Computed values

- Bi2MgO4 (C2/m), holes: r²SCAN + SOC thermopower S with 1e+18 carriers/cm³ at 300 K 634 uV/K, thermopower S with 1e+19 carriers/cm³ at 300 K 436 uV/K, thermopower S with 1e+20 carriers/cm³ at 300 K 243 uV/K, thermopower S with 1e+21 carriers/cm³ at 300 K 89 uV/K